DFT results

Q: What does ωB97X-D3(BJ) give for the reactant complex of the gas-phase ligand exchange Ir(C2H4)2Cp + AlCl3 → Ir(C2H4)2Cl + AlCpCl2 (2S+1 = 1)?
A: The entropy at 298 K and 1 bar relative to the separated reactants is -194.2 J/(mol K), the Ir-Al distance (additional bond between the two reactants) is 2.57 Å, the Ir-Al Mayer bond order (additional bond between the two reactants) is 0.52, the C-Al distance (shorter additional bond between the two reactants) is 2.70 Å, the C-Al Mayer bond order (shorter additional bond between the two reactants) is 0.16 and the C-Al distance (longer additional bond between the two reactants) is 2.78 Å.

Task: estimate the r2SCAN molecular dynamics result for the recoil ejection of H from the surface of initially bare Si(100), with buckled dimers (p(2×2)), then modified (added HF: 1.7 per nm²) (kick along the outward normal to the H atom, which has 1 H-Si bond to the surface and lies 0.07 Å below the highest atom, 1.18 nm² cell at 0 K, one trajectory after a recoil of 3.681 eV).
Answer: rise of the H (at 2.14 fs) 0.53 Å, rise of the H (at 4.97 fs) 1.05 Å, rise of the H (at 9.24 fs) 1.56 Å and rise of the H (at 15.36 fs) 2.05 Å

Q: What does harmonic transition-state theory on rev-vdW-DF2 give for the reaction SiH2Cl2* → SiHCl2* + H* on Si-terminated CoSi2(111) precovered with 5.4 SiCl per nm² (supercell area of 1.12 nm²) (remark: this method missed its lab check on clean surfaces' barriers)?
A: The log10 of the forward rate constant in s⁻¹ (200 °C) is 4.7, the log10 of the forward rate constant in s⁻¹ (300 °C) is 5.9, the log10 of the forward rate constant in s⁻¹ (400 °C) is 6.8, the log10 of the backward rate constant in s⁻¹ (300 °C, per site at unit coverages) is 4.4 and the log10 of the reaction probability per collision from the gas (300 °C, if the layer doesn't block it) is -5.5.

Task: estimate the RPBE//rev-vdW-DF2 result for TiCpCl adsorbed on Si-terminated TiSi(210) (axes b < c < a) (remark: the same calculation in rev-vdW-DF2 missed its lab check).
Answer: formation energy (against Ti(s), CH4(g), HCl(g) and H2(g)) 3.60 eV

Task: estimate the scalar-relativistic r2SCAN result for an isolated system of one neutral technetium atom and one neutral lanthanum atom (lowest electronic state found, interaction energy divided by the bare nuclear Coulomb repulsion) (remark: not checked against measurements; r2SCAN's free Tc atom has a configuration that isn't the lowest in CCSD(T); r2SCAN's free La atom has a configuration that isn't the lowest in CCSD(T)).
Answer: screening function (1.1 Å apart) 0.00486, screening function (1.2 Å apart) 0.00321, screening function (1.3 Å apart) 0.00207, screening function (1.4 Å apart) 0.00128, screening function (1.5 Å apart) 0.000728 and screening function (1.6 Å apart) 0.000351

Task: estimate the ωB97X-D3(BJ) result for the Al(C₂H₅)₃ + AlH₃ → AlH(C₂H₅)₂ + AlH₂(C₂H₅) TS (ligand exchange, gas phase) (step 2 of 2 on the singlet surface).
Answer: magnitude of the imaginary frequency 257 cm-1, Al-Al distance (additional bond between the two reactants) 2.62 Å, Al-Al Mayer bond order (additional bond between the two reactants) 0.32, Al-H distance (additional bond between the two reactants) 2.49 Å, Al-H Mayer bond order (additional bond between the two reactants) 0.13 and total Hirshfeld charge on the first reactant's atoms 0.07 e

Q: What does ωB97M-V//ωB97X-D3(BJ) give for the gas-phase dissociation SnMe3(NEt2)⁺ → SnMe3⁺ + NEt2 (remark: not checked against measurements)?
A: The dissociation energy at 0 K is 2.11 eV.

Q: What does HSE06 on r2SCAN+rVV10 geometries give for monoclinic (P21/c) ZrO₂ with Y on 6.25% and Ti on 3.12% of cation sites and compensating vacancies on 1.56% of O sites (σ = 0, single SQS configuration, Zr₂₉Y₂TiO₆₃) (remark: not checked against measurements)?
A: The energy relative to the polar Pca21 phase is -60.4 meV per formula unit.

Task: estimate the ωB97M-V//ωB97X-D3(BJ) result for the gas-phase dissociative ionization e⁻ + Ru(acac)(CO) → Ru(CO) + acac⁺ (rearranged) + 2 e⁻ (acac: acetylacetonato) (remark: not checked against measurements).
Answer: thermochemical threshold energy at 0 K 12.09 eV

Task: estimate the harmonic transition-state theory on rev-vdW-DF2 result for the reaction W(Cp)* + O* → W(cyclo[CCHCHCHCH])* + OH* on W(110) (remark: this method missed its lab check on barriers).
Answer: log10 of the forward rate constant in s⁻¹ (200 °C, per site at unit coverages) -1.2, log10 of the forward rate constant in s⁻¹ (300 °C, per site at unit coverages) 1.2, log10 of the forward rate constant in s⁻¹ (400 °C, per site at unit coverages) 2.8 and log10 of the backward rate constant in s⁻¹ (300 °C, per site at unit coverages) 8.9

Task: estimate the HSE06 result for CaPdAl in Pbcm (r²SCAN meta-GGA geometry, axes labelled b, a, c from longest to shortest).
Answer: ballistic conductance per area (across the (001) plane) 0.357 ×10¹⁵ S/m², ballistic conductance per area (across the (100) plane) 0.212 ×10¹⁵ S/m², ballistic conductance per area (across the (010) plane) 0.442 ×10¹⁵ S/m², ballistic conductance per area (across the (110) plane) 0.333 ×10¹⁵ S/m², ballistic conductance per area (across the (101) plane) 0.297 ×10¹⁵ S/m² and ballistic conductance per area (across the (011) plane) 0.382 ×10¹⁵ S/m²

Task: estimate the ωB97M(2)//PBE0-D3(BJ) result for the gas-phase reaction Hf(NH2)(NMe2)3 → Hf(NH2)(NMe2)2 + NMe2 (remark: not checked against measurements).
Answer: bond dissociation enthalpy at 298 K 394.5 kJ/mol